{"formula": "Y6RhP2S3", "sg": "C2/m, monoclinic", "xc": "r2SCAN", "remark": "metallic, and in good metals electrons carry most of the heat", "bulk over shear modulus": 1.67, "longitudinal sound speed [km/s]": 5.67, "transverse sound speed [km/s]": 3.27, "mean sound speed [km/s]": 3.63, "Debye temperature [K]": 384, "minimum lattice thermal conductivity [W/(m K)]": 0.86}
{"formula": "Y3Ag2", "sg": "I4/mmm, tetragonal", "xc": "r2SCAN", "electrons outside the atoms per formula unit": 0.20}
{"formula": "RbNaSnF6", "sg": "Pbcn, orthorhombic", "xc": "r2SCAN", "electron mass (along b) [m_e]": 0.68, "electron mass (along a) [m_e]": 0.70, "electron mass (along c) [m_e]": 0.70}
{"formula": "Ba2AuGa3Sn4", "sg": "P-4m2, tetragonal", "xc": "r2SCAN", "field gradient Vzz (Ba) [×10²¹ V/m²]": -2.18, "field gradient's asymmetry (Ba)": 0.82, "quadrupole coupling size (Ba) [MHz]": 12.5, "highest NQR line (Ba) [MHz]": 6.89}
{"formula": "Ti4AgZn", "sg": "P4/mmm, tetragonal", "xc": "r2SCAN", "formation energy [eV per atom]": -0.11}
{"formula": "InHCl4", "sg": "C2/c, monoclinic", "xc": "r2SCAN+rVV10", "formation energy [eV per atom]": -1.13}
{"formula": "Cs2Cu3FeF12", "sg": "C2/m, monoclinic", "xc": "r2SCAN+U", "nearest neighbours (Cu–F) [Å]": 1.90, "nearest neighbours (Fe–F) [Å]": 1.90, "nearest neighbours (Cs–F) [Å]": 3.01}
{"formula": "C12H14AgN3O3S", "sg": "Pc, monoclinic", "xc": "r2SCAN+rVV10", "energy above hull [meV/atom]": 204, "cohesive energy [eV/atom]": 4.76, "density [g/cm³]": 2.02}